First-principles data

compound; symmetry; theory; calculated energy gap [eV]
SrZnSiTe4; No. 23; r2SCAN+rVV10; 0.77